First-principles data

We ran GGA-PBEsol on the zirconium titanium niobium nitride ZrTi3NbN5 [I4mm, #107] (biaxial ε∥ = -1.2%, (001) plane) and found that its mean density of states in a window of roughly ±0.2 eV centred on EF is 0.355 states/eV per atom and its average in-plane stress (tensile positive) is -9.266 GPa. When kappa-Co3AlC is calculated with r²SCAN (remark: doubtful), the mean density of states in a window of roughly ±0.2 eV centred on EF is 0.484 states/eV per atom. We ran GGA-PBE on titanium(III) nitride (TiN) and found that its mean density of states in a window of roughly ±0.2 eV centred on EF is 0.426 states/eV per atom, its ⟨vF⟩ is 7.008 10⁵ m/s, its arithmetic mean of the Voigt and Reuss shear moduli is 186.0 GPa, its Hill Young's modulus EH is 456.7 GPa, its c11 is 581.6 GPa and its c12 is 128.6 GPa. As measured, it has a shear modulus of 173 GPa (Brillouin scattering), a Young's modulus of 343 GPa, a C11 of 625 GPa (cubic) and a C12 of 171 GPa (cubic). When titanium(IV) carbide (TiC) [Fm-3m, #225] (in the HfC lattice) is calculated with GGA-PBE, the mean density of states in a window of roughly ±0.2 eV centred on EF is 0.177 states/eV per atom and the ⟨vF⟩ is 5.317 10⁵ m/s. When PbSiGe2 [P-4m2] (-0.5% biaxial strain in the (001) plane) is calculated with GGA-PBEsol, the mean density of states in a window of roughly ±0.2 eV centred on EF is 0.094 states/eV per atom, the E_strained − E_unstrained is 0.408 meV/atom and the average in-plane stress (tensile positive) is -0.468 GPa. When ordered Zr0.5Hf0.5Si0.5Ge0.5 [Pmm2, #25] is calculated with GGA-PBEsol, the mean density of states in a window of roughly ±0.2 eV centred on EF is 0.396 states/eV per atom. When C15 ZrMo2 [Fd-3m] (+1.6% uniaxial strain along [110], other dimensions held) is calculated with r2SCAN+rVV10, the mean density of states in a window of roughly ±0.2 eV centred on EF is 0.518 states/eV per atom. When the chromium manganese silicide Cr3MnSi4 [R3, #146] (biaxial ε∥ = +1.6%, (0001) plane) is calculated with LDA, the mean density of states in a window of roughly ±0.2 eV centred on EF is 1.099 states/eV per atom, the degree of spin polarisation around EF is 5.23 %, the maximum spin magnetic moment on a single atom is 0.374 Bohr magnetons, the E_strained − E_unstrained is 7.434 meV/atom and the average in-plane stress (tensile positive) is 6.731 GPa. We ran LDA on A15 V3Sb and found that its mean density of states in a window of roughly ±0.2 eV centred on EF is 0.693 states/eV per atom. When CaPbRu2O6 [P4/mmm] is calculated with r²SCAN, the mean density of states in a window of roughly ±0.2 eV centred on EF is 0.242 states/eV per atom, the degree of spin polarisation around EF is -66.34 % and the maximum spin magnetic moment on a single atom is 1.477 Bohr magnetons. When intermetallic Nb3Mo3AgAl [Pmm2, #25] (uniaxial strain ∥ [010]: +2.4%) is calculated with GGA-PBE, the mean density of states in a window of roughly ±0.2 eV centred on EF is 1.081 states/eV per atom. We ran GGA-PBE on intermetallic CoPd2Ni3 [Amm2, #38] (biaxial ε∥ = -2.4%, (001) plane) and found that its mean density of states in a window of roughly ±0.2 eV centred on EF is 1.353 states/eV per atom, its degree of spin polarisation around EF is -75.46 %, its maximum spin magnetic moment on a single atom is 1.890 Bohr magnetons, its E_strained − E_unstrained is 9.173 meV/atom and its average in-plane stress (tensile positive) is -5.262 GPa. We ran GGA-PBEsol on La2Ti2O5Se [P4/mmm, #123] and found that its mean density of states in a window of roughly ±0.2 eV centred on EF is 0.365 states/eV per atom. When the gold gallium oxide AuGaO2 [P4/mmm, #123] (in the AuInO2 lattice) is calculated with LDA, the mean density of states in a window of roughly ±0.2 eV centred on EF is 0.444 states/eV per atom and the ⟨vF⟩ is 2.597 10⁵ m/s. We ran r²SCAN on intermetallic Ru2Rh [Cmcm, #63] (-3% (100) biaxial strain, out-of-plane dimension fixed) and found that its mean density of states in a window of roughly ±0.2 eV centred on EF is 0.741 states/eV per atom, its E_strained − E_unstrained is 67.28 meV/atom and its average in-plane stress (tensile positive) is -28.16 GPa. When the zirconium tantalum silicide ZrTaSi4 [Amm2, #38] is calculated with SCAN, the mean density of states in a window of roughly ±0.2 eV centred on EF is 0.407 states/eV per atom. We ran GGA-PBEsol on B1 zirconium(III) nitride and found that its mean density of states in a window of roughly ±0.2 eV centred on EF is 0.324 states/eV per atom, its ⟨vF⟩ is 10.42 10⁵ m/s, its Hill Young's modulus EH is 411.8 GPa, its c12 is 108.2 GPa and its c44 is 126.2 GPa. When it is measured, the Young's modulus is 510 GPa (fcc), the C12 is 88 GPa (rock salt) and the C44 is 138 GPa (rock salt). When intermetallic MnNiCo2 [P4mm, #99] is calculated with optB88-vdW, the mean density of states in a window of roughly ±0.2 eV centred on EF is 1.445 states/eV per atom, the degree of spin polarisation around EF is -4.99 % and the maximum spin magnetic moment on a single atom is 1.657 Bohr magnetons. When MnZn [Pm-3m] (+2% biaxial strain in the (110) plane, other dimensions held) is calculated with GGA-PBEsol, the mean density of states in a window of roughly ±0.2 eV centred on EF is 0.539 states/eV per atom, the ⟨vF⟩ is 2.842 10⁵ m/s, the maximum spin magnetic moment on a single atom is 2.881 Bohr magnetons, the E_strained − E_unstrained is 9.747 meV/atom and the average in-plane stress (tensile positive) is 5.707 GPa. In experiments on unstrained Mn0.50Zn0.50 (alloy, β1, CsCl type, Pm-3m), the ordered moment is 3.4 μB (for Mn, canted, total Mn moment, neutron diffraction). When L12 Pt3In [Pm-3m, #221] is calculated with GGA-PBEsol, the mean density of states in a window of roughly ±0.2 eV centred on EF is 0.747 states/eV per atom and the ⟨vF⟩ is 3.942 10⁵ m/s. When elemental sodium (Na) [P63/mmc, #194] is calculated with r2SCAN+D3(BJ), the mean density of states in a window of roughly ±0.2 eV centred on EF is 0.445 states/eV per atom and the ⟨vF⟩ is 11.03 10⁵ m/s. When palladium (Pd) (biaxial ε∥ = -2%, (001) plane) is calculated with MS2, the mean density of states in a window of roughly ±0.2 eV centred on EF is 1.881 states/eV per atom and the ⟨vF⟩ is 3.216 10⁵ m/s. When elemental iron (Fe) [Fm-3m, #225] (biaxial ε∥ = -0.8%, (001) plane) is calculated with GGA-PBEsol (remark: doubtful), the mean density of states in a window of roughly ±0.2 eV centred on EF is 1.604 states/eV per atom, the ⟨vF⟩ is 3.765 10⁵ m/s, the E_strained − E_unstrained is 1.984 meV/atom and the average in-plane stress (tensile positive) is -3.981 GPa. When a freestanding sheet of molybdenum rhenium sulfide MoReS4 is calculated with rSCAN, the mean density of states in a window of roughly ±0.2 eV centred on EF is 0.563 states/eV per atom.